Compound	Symmetry	Method	Result
Sr3Au3Al2	Cmcm, no. 63	r2SCAN	Drude plasma frequency 2.51 eV; √⟨v_F²⟩ 3.73 ×10⁵ m/s; ρ_0 × λ 31.7 ×10⁻¹⁶ Ω m²; lowest Drude plasma frequency 1.66 eV; Drude plasma energy (maximum over directions) 3.11 eV; electrical resistivity times electron mean free path (ρ·λ) for transport along the best axis 21.5 ×10⁻¹⁶ Ω m²
La2PdPt4Al3	P-4m2, no. 115	r2SCAN	Drude plasma frequency 3.59 eV; √⟨v_F²⟩ 4.96 ×10⁵ m/s; ρ_0 × λ 20.1 ×10⁻¹⁶ Ω m²; lowest Drude plasma frequency 2.98 eV; Drude plasma energy (maximum over directions) 3.85 eV; electrical resistivity times electron mean free path (ρ·λ) for transport along the best axis 16.9 ×10⁻¹⁶ Ω m²
CsTi3Bi5	P6/mmm, no. 191	r2SCAN+rVV10	Drude plasma frequency 3.97 eV; √⟨v_F²⟩ 6.22 ×10⁵ m/s; ρ_0 × λ 21.5 ×10⁻¹⁶ Ω m²; lowest Drude plasma frequency 0.82 eV; Drude plasma energy (maximum over directions) 4.83 eV; electrical resistivity times electron mean free path (ρ·λ) for transport along the best axis 14.6 ×10⁻¹⁶ Ω m²
Sc3In	Pm-3m	r2SCAN	Drude plasma frequency 2.71 eV; √⟨v_F²⟩ 3.34 ×10⁵ m/s; ρ_0 × λ 23.9 ×10⁻¹⁶ Ω m²; degree of transport spin polarisation 42 %
SrPt2Ga2	I4/mmm, no. 139	r2SCAN	Drude plasma frequency 5.99 eV; √⟨v_F²⟩ 7.68 ×10⁵ m/s; ρ_0 × λ 11.0 ×10⁻¹⁶ Ω m²; lowest Drude plasma frequency 4.58 eV; Drude plasma energy (maximum over directions) 6.59 eV; electrical resistivity times electron mean free path (ρ·λ) for transport along the best axis 8.97 ×10⁻¹⁶ Ω m²
Pt6CuAl5	Immm, no. 71	r2SCAN	Drude plasma frequency 5.43 eV; √⟨v_F²⟩ 7.96 ×10⁵ m/s; ρ_0 × λ 14.8 ×10⁻¹⁶ Ω m²; lowest Drude plasma frequency 4.75 eV; Drude plasma energy (maximum over directions) 6.24 eV; electrical resistivity times electron mean free path (ρ·λ) for transport along the best axis 11.5 ×10⁻¹⁶ Ω m²
La5Al2Sn5	C2/m, no. 12	r2SCAN	Drude plasma frequency 2.23 eV; √⟨v_F²⟩ 3.59 ×10⁵ m/s; ρ_0 × λ 38.0 ×10⁻¹⁶ Ω m²; lowest Drude plasma frequency 2.06 eV; Drude plasma energy (maximum over directions) 2.43 eV; electrical resistivity times electron mean free path (ρ·λ) for transport along the best axis 31.9 ×10⁻¹⁶ Ω m²
CuMn3O8	R-3m, no. 166	r2SCAN+U+rVV10	Drude plasma frequency 1.02 eV; √⟨v_F²⟩ 1.68 ×10⁵ m/s; ρ_0 × λ 84.7 ×10⁻¹⁶ Ω m²; lowest Drude plasma frequency 0.76 eV; Drude plasma energy (maximum over directions) 1.12 eV; electrical resistivity times electron mean free path (ρ·λ) for transport along the best axis 70.6 ×10⁻¹⁶ Ω m²
SrPdPt2Ge2	P-3m1, no. 164	r2SCAN	Drude plasma frequency 5.91 eV; √⟨v_F²⟩ 8.12 ×10⁵ m/s; ρ_0 × λ 12.8 ×10⁻¹⁶ Ω m²; lowest Drude plasma frequency 1.87 eV; Drude plasma energy (maximum over directions) 7.12 eV; electrical resistivity times electron mean free path (ρ·λ) for transport along the best axis 9.05 ×10⁻¹⁶ Ω m²
Cu2NiGeTe4	I-42m, no. 121	r2SCAN+rVV10	Drude plasma frequency 2.58 eV; √⟨v_F²⟩ 3.46 ×10⁵ m/s; ρ_0 × λ 28.3 ×10⁻¹⁶ Ω m²; lowest Drude plasma frequency 2.43 eV; Drude plasma energy (maximum over directions) 2.66 eV; electrical resistivity times electron mean free path (ρ·λ) for transport along the best axis 26.8 ×10⁻¹⁶ Ω m²
Mg3PdIn	C2/m	r2SCAN	Drude plasma frequency 4.92 eV; √⟨v_F²⟩ 8.76 ×10⁵ m/s; ρ_0 × λ 19.0 ×10⁻¹⁶ Ω m²; lowest Drude plasma frequency 4.09 eV; Drude plasma energy (maximum over directions) 5.51 eV; electrical resistivity times electron mean free path (ρ·λ) for transport along the best axis 14.6 ×10⁻¹⁶ Ω m²
Sc2Ni3P4	P-4m2, no. 115	r2SCAN	Drude plasma frequency 3.55 eV; √⟨v_F²⟩ 4.64 ×10⁵ m/s; ρ_0 × λ 18.8 ×10⁻¹⁶ Ω m²; lowest Drude plasma frequency 3.22 eV; Drude plasma energy (maximum over directions) 3.70 eV; electrical resistivity times electron mean free path (ρ·λ) for transport along the best axis 17.7 ×10⁻¹⁶ Ω m²
Y2PdPt5	Pbam, no. 55	r2SCAN	Drude plasma frequency 4.23 eV; √⟨v_F²⟩ 4.38 ×10⁵ m/s; ρ_0 × λ 14.3 ×10⁻¹⁶ Ω m²; lowest Drude plasma frequency 3.95 eV; Drude plasma energy (maximum over directions) 4.46 eV; electrical resistivity times electron mean free path (ρ·λ) for transport along the best axis 13.3 ×10⁻¹⁶ Ω m²
ScGa	P4/mmm, no. 123	r2SCAN	Drude plasma frequency 4.13 eV; √⟨v_F²⟩ 4.74 ×10⁵ m/s; ρ_0 × λ 15.9 ×10⁻¹⁶ Ω m²; lowest Drude plasma frequency 3.56 eV; Drude plasma energy (maximum over directions) 4.38 eV; electrical resistivity times electron mean free path (ρ·λ) for transport along the best axis 15.1 ×10⁻¹⁶ Ω m²
tetragonal Mn2NiGa	-	r2SCAN	Drude plasma frequency 3.10 eV; √⟨v_F²⟩ 2.63 ×10⁵ m/s; ρ_0 × λ 15.6 ×10⁻¹⁶ Ω m²; lowest Drude plasma frequency 3.05 eV; Drude plasma energy (maximum over directions) 3.19 eV; electrical resistivity times electron mean free path (ρ·λ) for transport along the best axis 15.0 ×10⁻¹⁶ Ω m²
MgNiBi	P4/nmm, no. 129	r2SCAN	Drude plasma frequency 4.15 eV; √⟨v_F²⟩ 5.32 ×10⁵ m/s; ρ_0 × λ 15.5 ×10⁻¹⁶ Ω m²; lowest Drude plasma frequency 3.50 eV; Drude plasma energy (maximum over directions) 4.44 eV; electrical resistivity times electron mean free path (ρ·λ) for transport along the best axis 13.6 ×10⁻¹⁶ Ω m²
Cu3O4	P2_1/c, no. 14	r2SCAN	Drude plasma frequency 1.79 eV; √⟨v_F²⟩ 1.90 ×10⁵ m/s; ρ_0 × λ 32.1 ×10⁻¹⁶ Ω m²; lowest Drude plasma frequency 1.58 eV; Drude plasma energy (maximum over directions) 2.07 eV; electrical resistivity times electron mean free path (ρ·λ) for transport along the best axis 23.7 ×10⁻¹⁶ Ω m²
Sc2SbTe	R-3m, no. 166	r2SCAN+rVV10	Drude plasma frequency 4.09 eV; √⟨v_F²⟩ 5.60 ×10⁵ m/s; ρ_0 × λ 17.2 ×10⁻¹⁶ Ω m²; lowest Drude plasma frequency 3.88 eV; Drude plasma energy (maximum over directions) 4.19 eV; electrical resistivity times electron mean free path (ρ·λ) for transport along the best axis 16.6 ×10⁻¹⁶ Ω m²
Ni5Pt6Al	C2/m, no. 12	r2SCAN	Drude plasma frequency 5.27 eV; √⟨v_F²⟩ 4.45 ×10⁵ m/s; ρ_0 × λ 10.0 ×10⁻¹⁶ Ω m²; lowest Drude plasma frequency 4.86 eV; Drude plasma energy (maximum over directions) 5.50 eV; electrical resistivity times electron mean free path (ρ·λ) for transport along the best axis 9.36 ×10⁻¹⁶ Ω m²
ScZrFeNi	P4mm	r2SCAN	Drude plasma frequency 4.78 eV; √⟨v_F²⟩ 5.03 ×10⁵ m/s; ρ_0 × λ 11.4 ×10⁻¹⁶ Ω m²; lowest Drude plasma frequency 4.43 eV; Drude plasma energy (maximum over directions) 4.95 eV; electrical resistivity times electron mean free path (ρ·λ) for transport along the best axis 10.4 ×10⁻¹⁶ Ω m²
FeRh4IrPt2	P2/m, no. 10	r2SCAN	Drude plasma frequency 4.82 eV; √⟨v_F²⟩ 3.55 ×10⁵ m/s; ρ_0 × λ 8.55 ×10⁻¹⁶ Ω m²; lowest Drude plasma frequency 2.67 eV; Drude plasma energy (maximum over directions) 6.61 eV; electrical resistivity times electron mean free path (ρ·λ) for transport along the best axis 4.93 ×10⁻¹⁶ Ω m²
Pd3Au4Zn2	Immm, no. 71	r2SCAN	Drude plasma frequency 6.52 eV; √⟨v_F²⟩ 9.40 ×10⁵ m/s; ρ_0 × λ 11.3 ×10⁻¹⁶ Ω m²; lowest Drude plasma frequency 6.05 eV; Drude plasma energy (maximum over directions) 7.07 eV; electrical resistivity times electron mean free path (ρ·λ) for transport along the best axis 9.28 ×10⁻¹⁶ Ω m²
La2Rh4ZnSn3	P-4m2, no. 115	r2SCAN	Drude plasma frequency 3.54 eV; √⟨v_F²⟩ 3.78 ×10⁵ m/s; ρ_0 × λ 16.7 ×10⁻¹⁶ Ω m²; lowest Drude plasma frequency 2.57 eV; Drude plasma energy (maximum over directions) 3.94 eV; electrical resistivity times electron mean free path (ρ·λ) for transport along the best axis 13.3 ×10⁻¹⁶ Ω m²
Ba3Mg3Sn8	Immm, no. 71	r2SCAN	Drude plasma frequency 3.21 eV; √⟨v_F²⟩ 5.91 ×10⁵ m/s; ρ_0 × λ 29.8 ×10⁻¹⁶ Ω m²; lowest Drude plasma frequency 2.15 eV; Drude plasma energy (maximum over directions) 3.82 eV; electrical resistivity times electron mean free path (ρ·λ) for transport along the best axis 20.7 ×10⁻¹⁶ Ω m²
SrYMg2Au4	R-3m, no. 166	r2SCAN	Drude plasma frequency 4.94 eV; √⟨v_F²⟩ 6.50 ×10⁵ m/s; ρ_0 × λ 14.3 ×10⁻¹⁶ Ω m²; lowest Drude plasma frequency 3.33 eV; Drude plasma energy (maximum over directions) 5.57 eV; electrical resistivity times electron mean free path (ρ·λ) for transport along the best axis 11.5 ×10⁻¹⁶ Ω m²
Mg12CuIn3	P4/mmm, no. 123	r2SCAN	Drude plasma frequency 6.46 eV; √⟨v_F²⟩ 9.68 ×10⁵ m/s; ρ_0 × λ 11.9 ×10⁻¹⁶ Ω m²; lowest Drude plasma frequency 5.71 eV; Drude plasma energy (maximum over directions) 6.81 eV; electrical resistivity times electron mean free path (ρ·λ) for transport along the best axis 10.8 ×10⁻¹⁶ Ω m²
ordered Ba0.5Sr0.25Ca0.25	F-43m, no. 216	r2SCAN	Drude plasma frequency 1.40 eV; √⟨v_F²⟩ 2.27 ×10⁵ m/s; ρ_0 × λ 61.9 ×10⁻¹⁶ Ω m²
VTe2	C2/m, no. 12	r2SCAN+rVV10	Drude plasma frequency 2.76 eV; √⟨v_F²⟩ 3.99 ×10⁵ m/s; ρ_0 × λ 30.5 ×10⁻¹⁶ Ω m²; lowest Drude plasma frequency 2.03 eV; Drude plasma energy (maximum over directions) 3.31 eV; electrical resistivity times electron mean free path (ρ·λ) for transport along the best axis 21.6 ×10⁻¹⁶ Ω m²
CaPt3Ga4	P4/mmm	r2SCAN	Drude plasma frequency 5.93 eV; √⟨v_F²⟩ 7.74 ×10⁵ m/s; ρ_0 × λ 11.3 ×10⁻¹⁶ Ω m²; lowest Drude plasma frequency 5.08 eV; Drude plasma energy (maximum over directions) 6.32 eV; electrical resistivity times electron mean free path (ρ·λ) for transport along the best axis 9.95 ×10⁻¹⁶ Ω m²
MoMn2Pt9	P4/mmm, no. 123	r2SCAN	Drude plasma frequency 3.99 eV; √⟨v_F²⟩ 3.69 ×10⁵ m/s; ρ_0 × λ 12.9 ×10⁻¹⁶ Ω m²; lowest Drude plasma frequency 2.67 eV; Drude plasma energy (maximum over directions) 4.51 eV; electrical resistivity times electron mean free path (ρ·λ) for transport along the best axis 10.3 ×10⁻¹⁶ Ω m²
Hf3Ti4Sn2	C2/m, no. 12	r2SCAN	Drude plasma frequency 1.54 eV; √⟨v_F²⟩ 1.80 ×10⁵ m/s; ρ_0 × λ 40.4 ×10⁻¹⁶ Ω m²; lowest Drude plasma frequency 1.14 eV; Drude plasma energy (maximum over directions) 1.76 eV; electrical resistivity times electron mean free path (ρ·λ) for transport along the best axis 32.0 ×10⁻¹⁶ Ω m²
Sr2ScAu3Sn4	P-4m2, no. 115	r2SCAN	Drude plasma frequency 3.66 eV; √⟨v_F²⟩ 5.95 ×10⁵ m/s; ρ_0 × λ 24.1 ×10⁻¹⁶ Ω m²; lowest Drude plasma frequency 1.48 eV; Drude plasma energy (maximum over directions) 4.36 eV; electrical resistivity times electron mean free path (ρ·λ) for transport along the best axis 17.4 ×10⁻¹⁶ Ω m²